First-principles data

SOGGA11 gives a K dopant on a Rb site in Br5RbSn2 (Fmmm) (substitution level 1/4) (remark: doubtful: it includes the strain energy of another functional's geometry) a substitution energy of 0.06 eV. HSE06 predicts that ordered In0.25Al0.75As0.25Sb0.75 (Pm, monoclinic) has a volume of 29.0 Å³/atom. PBEsol+DMFT predicts that MnFeCu2Te4 (P-42m) (remark: not the ground state) has a largest lasting moment of a d shell in the paramagnet of 3.336 μB and a largest instantaneous moment of a d shell of 3.548 μB. HSE06 predicts that the point defect Bi_Sb in HgSbAs (P3m1, trigonal) (1 in every 9 substituted) (remark: doubtful: it relaxed to a cell whose proportions differ from the given one's by over 8%) has a substitution energy of 0.00 eV. LDA predicts that the (100) surface plane of LaZnNiGe2 (I-4m2, tetragonal) (slab thickness = 8.3 Å) has a density of states within about 0.2 eV of the Fermi level of 0.587 states/eV per atom. r²SCAN+rVV10 predicts that the (100) surface plane of CaRhPtGa2 (P4/nmm, tetragonal) (slab thickness = 6.4 Å) (remark: doubtful) has a density of states within about 0.2 eV of the Fermi level of 0.354 states/eV per atom. HSE06 predicts that the point defect Mn_Cd (site 3 of 5) in Cd5Hg2S6Se (Imm2, orthorhombic) (1 in every 10 substituted) has a theoretical widest gap near the Fermi level of 1.199 eV, a theoretical gap between filled and empty levels of 1.199 eV, a net spin moment of the cell of 5 μB and a largest spin moment on one atom of 4.496 μB. r²SCAN predicts that Ga2AlP3 (Cm, monoclinic) has a lattice constant a of 12.81 Å, a lattice constant b of 3.862 Å and a lattice constant c of 10.92 Å. r²SCAN predicts that the (100) surface of MnNi2Zn (I4/mmm) (3.7 Å film) has a work function of 4.39 eV. r²SCAN gives Ga substituting for Ge in ScAgGe (P-6m2) (1 in 12) a lattice constant a of 4.337 Å, a lattice constant c of 6.908 Å, a mean distance from the doped site to its 10 nearest neighbours of 2.866 Å and a change in volume per atom of 0.070 %. MACE-MPA-0 (machine-learned potential) predicts that Ni2Co8Pt (C2/m, monoclinic) has a volume of 11.5 Å³/atom. MS0 gives the neutral point defect V_S in LaYS2 (R-3m, rhombohedral) (28-site supercell) a density of states within about 0.4 eV of the Fermi level of 0.484 states/eV per atom. LDA gives Ti6SnPb (Amm2, orthorhombic) a density of states within about 0.4 eV of the Fermi level of 1.241 states/eV per atom. PBEsol predicts that Mn4Ag3AuCu4Al4 (P-43m) (remark: doubtful) has a density of states within about 0.4 eV of the Fermi level of 0.354 states/eV per atom and a spin polarisation near the Fermi level of -21.07 %. N12-SX gives the (11-20) surface plane of ScInAl (P-6m2, hexagonal) (slab thickness = 7.0 Å) (remark: doubtful: it includes the strain energy of another functional's geometry) a surface energy of 1.16 J/m2. HISS gives the (110) surface of NiMoO4 (Cmcm) (14.1 Å film) a theoretical band gap of 3.90 eV. As measured, bulk NiMoO4 (C2/m) has a band gap of 2.0 eV.